First-principles data

| Formula | Symmetry | Theory | Result |
|---|---|---|---|
| LaIrGa3 | I4mm, No. 107 | LAK | formation energy -0.8 eV atom⁻¹ |
| ZrTiTe4 | P2/m | r²SCAN+D3(BJ) | atomic volume 29 Å³ per atom |